DFT results

According to GGA-PBEsol, RhAl [Pm-3m] (in shear on (112) along [-1-11], other stresses relaxed) (remark: not checked against measurements) has an engineering shear strain at the peak stress of 33.1 %. At the r²SCAN level, Al2O3 (aluminum oxide) [#167] (corundum phase, relaxed shear deformation on the (01-12) plane in the [0-111] direction) (remark: not checked against measurements) shows an engineering shear strain at the peak stress of 18.4 %. At the GGA-PBEsol level, Ge [#227] (fully relaxed (110)[001] shear deformation) (remark: not checked against measurements) shows an engineering shear strain at the peak stress of 24.5 %. According to RPBE, HfO2 (hafnium oxide) [#14] (baddeleyite-type, a < b < c setting, β = 100°, relaxed (pure) shear on the (011)[-100] slip system) (remark: not checked against measurements; the functionals may not fail in the same way; the crystal gives way abruptly) has an engineering shear strain at the peak stress of 8.8 %. At the r²SCAN level, NiSi (nickel silicide) [#62] (MnP-type phase, lattice parameters b < a < c, shear deformation in the (010)[100] system with relaxation of the other stresses) (remark: not checked against measurements; not well converged with the k-mesh, so an early peak may not be real) shows an engineering shear strain at the peak stress of 16.4 %. At the RPBE level, InP [F-43m] (in shear on (110) along [1-10], other stresses relaxed) (remark: not checked against measurements; another distortion may set in much earlier) shows an engineering shear strain at the peak stress of 42 %. According to RPBE, ZnO (zinc oxide) [#186] (wurtzite-type, sheared along [2-1-10] on (0001) with the remaining stresses relaxed to zero) (remark: not checked against measurements) has an engineering shear strain at the peak stress of 28 %. According to r²SCAN, TaN [Fm-3m] (in shear on (001) along [110], other stresses relaxed) (remark: not checked against measurements; in r2SCAN the structure is unstable, or nearly so, even before it's strained; another distortion may set in much earlier; earlier instabilities weren't tested) has an engineering shear strain at the peak stress of 42 %. At the r²SCAN level, Al [#225] (fully relaxed (001)[100] shear deformation) (remark: not checked against measurements; in r2SCAN an instability sets in before the peak) shows an engineering shear strain at the peak stress of 17.5 %. At the r²SCAN level, TiSi2 (titanium silicide) [#70] (C54, lattice parameters b < a < c, pure shear stress on (001) in the [110] direction) (remark: not checked against measurements) shows an engineering shear strain at the peak stress of 23.6 %. According to RPBE, Cu [#225] (fully relaxed (111)[11-2] shear deformation) (remark: not checked against measurements) has an engineering shear strain at the peak stress of 14 %. According to RPBE, intermetallic RuAl [#221] (fully relaxed (123)[-1-11] shear deformation) (remark: not checked against measurements; in r2SCAN an instability sets in before the peak) has an engineering shear strain at the peak stress of 22.9 %.